- neutral complex [Cu(C4H4O5)(H2O)5] in water, octahedral, doublet, ligand bound by 1 carboxyl O, protonated at alcohol O; ligand, in any protonation state: L-malate: ωB97M-V/SMD//B3LYP-D4 with no outer waters Cu–ligand Wiberg bond order (carboxyl O donor) 0.23, WBI_min(Cu–OH2) 0.07, highest Wiberg bond index (WBI) between Cu and a coordinated water molecule 0.19
- neutral complex [Cu(C3H2O4)(H2O)3] in water, square pyramidal, doublet, ligand bound by 2 carboxyl O; ligand, in any protonation state: malonate: ωB97M-V/SMD//B3LYP-D4 with no outer waters Cu–ligand Wiberg bond order (carboxyl O donor) 0.26, WBI_min(Cu–OH2) 0.06, highest Wiberg bond index (WBI) between Cu and a coordinated water molecule 0.16
- aqueous [Cu(C2H3O2)(OH)(H2O)3], square pyramidal, doublet, ligand bound by 1 carboxyl O; ligand, in any protonation state: acetate: ωB97M-V/SMD//B3LYP-D4 with no outer waters Cu–ligand Wiberg bond order (carboxyl O donor) 0.21, Wiberg index W_Cu–OH 0.33, WBI_min(Cu–OH2) 0.06, highest Wiberg bond index (WBI) between Cu and a coordinated water molecule 0.17
- aqueous [Cu(C4H5NO4)(H2O)]⁻ ion, distorted T-shaped, singlet, ligand bound by 1 amine N and 1 carboxyl O; ligand, in any protonation state: iminodiacetate: ωB97M-V/SMD//B3LYP-D4 with no outer waters Cu–ligand Wiberg bond order (carboxyl O donor) 0.21, Wiberg bond order of the Cu–N(amine) bond 0.07, Wiberg bond index (WBI) of the Cu–water bond 0.18